First-principles data

c-boron monoarsenide, interstitial Cr diffusion, path: the lowest for long-range travel, charge +1; r²SCAN (remark: not checked against measurements); lowest principal value of the saddle's elastic dipole less the ground state's orientation average (positive if it expands the crystal): -3.2 eV; middle principal value of the saddle's elastic dipole less the ground state's orientation average (positive if it expands the crystal): 8.2 eV; highest principal value of the saddle's elastic dipole less the ground state's orientation average (positive if it expands the crystal): 8.2 eV